Computed values

| Formula | Space group | System | Method | Result |
|---|---|---|---|---|
| rhombohedral PbSiF6 | R-3 | -1% biaxial strain in the (10-10) plane | HSE06@PBE | calculated Eg^dir 7.339 eV |
| orthorhombic ZrTaTi6Si8 | Pmm2 | - | DFT-PBEsol | calculated bandgap energy 0.0 eV |
| rhombohedral ordered Sn0.5Si0.5C | R3m | +1.6% biaxial strain in the (0001) plane | DFT-PBEsol | lowest zone-center optical phonon frequency (negative if imaginary) 168.0 cm^-1 |
| orthorhombic Co3Ni3Cd2N2 | Pmmm | +3% uniaxial strain along [100] | DFT-r2SCAN | density of electronic states g(E) within roughly 0.2 eV on either side of the Fermi level 0.478 states/eV per atom; spin polarisation of the electronic states near the Fermi level -55.43 %; maximum atom-resolved spin moment 1.396 μ_B |